Computed values

Q: What does optB88-vdW give for a (110)-oriented tetragonal TiZrN₂ surface (space group P4/mmm) (film thickness 6.6 Å)?
A: The work function is 2.69 eV.

Q: What does PBE+D3(BJ) give for a nanosheet of rhombohedral bismuth selenide (space group R-3m) (2 monolayers)?
A: The mean distance to the nearest neighbour is 2.903 Å, the height between the outermost atoms is 16.52 Å and the mean spacing of the layers is 9.507 Å.